Computed values

rhombohedral Cs5CuSb2 in R-3m; DFT (r2SCAN); average volume per atom 44.8 Å^3/atom
monoclinic SnGe2 in C2/m; DFT (PBEsol); average volume per atom 26.6 Å^3/atom
rhombohedral K3Au3As2 in R-3m; hybrid DFT (HSE06); average volume per atom 28.5 Å^3/atom
tetragonal Ca2AsH in P4/nmm; SevenNet-l3i5 (machine-learned potential); average volume per atom 20.7 Å^3/atom
tetragonal Zr2Ni2Ag in P4/mbm; DFT (PBEsol); average volume per atom 16.1 Å^3/atom
trigonal Ca2SF2 in P-3m1; DFT (PBEsol); average volume per atom 16.9 Å^3/atom
monoclinic NbW6Al in C2/m; hybrid DFT (HSE06); average volume per atom 15.9 Å^3/atom
Lu8O8H3F5 in R3m; r2SCAN+rVV10; average volume per atom 12.1 Å^3/atom